Simulation summary

Selenium-site antimony (Sb_Se) (site 7 of 7) in Cd₄Zn₄Se₇Te (P3m1, #156) (14.3% Sb-doped) was studied in r2SCAN (remark: doubtful), where its total magnetization of the cell equals 0.347 Bohr magnetons and its highest spin magnetic moment among all atomic sites equals 0.134 Bohr magnetons.

Within r2SCAN+SOC, a neutral tellurium monovacancy (V_Te) (next to 1 Ca and 5 La) in CaLa₃Te₄ (Cmmm, #65) (32-atom host supercell, chemical potentials taken from the elemental phases) (remark: doubtful: it includes the strain energy of another functional's geometry) is found to have a ΔEf of 4.40 eV.